{"formula": "gas-phase dissociative electron attachment e⁻ + LaCl3(NHMe2) → LaCl2(NHMe2)⁻ + Cl", "xc": "B2GP-PLYP-D3(BJ)//ωB97X-D3(BJ)", "remark": "not checked against measurements", "thermochemical reaction threshold ΔE(0 K) [eV]": 4.98}
{"formula": "amorphous InZnO_x (In/Zn = 1/5)", "case": "Zn atom (bonded to 3 O; 2.44 Å from the defect) at interstitial H (charge -1; as a hydroxyl; nearest metals Zn at 2.3 Å, Zn at 2.4 Å, Zn at 2.4 Å, Zn at 2.5 Å and In at 2.8 Å)", "xc": "HSE06 on r²SCAN geometries", "remark": "such values missed their lab check; a learned potential made the glass; it may ionize in a larger cell; metals trap two of the electrons, and in HSE06 such forms are almost never as stable as charge +1", "⁶⁷Zn quadrupole coupling C_Q (eQV_zz/h) [MHz]": 47.5}